| compound | symmetry | functional | cell volume per atom [Å³ per atom] |
|---|---|---|---|
| triclinic NbS2ICl | P-1 | rev-vdW-DF2 | 25.0 |